First-principles data

Calculations on Eu$_5$Si$_3$H (space group I422) with DFT-r2SCAN yield a net magnetic moment μ of 0.00 μB/atom.

When SiO2 (amorphous) is measured, the electron mass is 0.5 m_e (film, tunnelling effective mass, thermally grown thin oxide, Fowler-Nordheim tunnelling). Calculations on SiO2 (space group P-1) with DFT-r2SCAN yield a CBM effective mass of 0.66 m0.

With DFT-r2SCAN, we obtain for Mg4InSn3 (space group Pmmm) (remark: metallic, and in good metals electrons carry most of the heat) a Pugh's ductility index (B/G) of 3.78, a longitudinal sound velocity of 3.65 km s⁻¹, a transverse sound velocity of 1.61 km s⁻¹, an average sound velocity of 1.82 km s⁻¹, a characteristic Debye temperature Θ of 190 K and a lower limit of lattice thermal conductivity of 0.47 W/(m K).

Calculations on Ca4BiSbS (space group Cmcm) with r²SCAN+rVV10 shifted to the HSE06 gap yield a refractive index in the long-wavelength limit of 2.96, an electronic contribution to the dielectric constant of 8.79, a 589 nm refractive index of 3.88, a Δn (long-wavelength limit) of 0.170, a Δn(589 nm) of 0.557 and an E$_{onset}$ (direct absorption, α = 1/μm) of 1.75 eV.